Simulation summary

Formula	Symmetry	System	Theory	Mean distance to the closest neighbouring atom [Å]	Minimum first-shell distance around Ti [Å]	Maximum distance from Ti to its first-shell neighbors [Å]
HfTi2C3	C2/m	+2% uniaxial strain along [100], other dimensions held	DFT (PBE)	2.200	2.157	2.252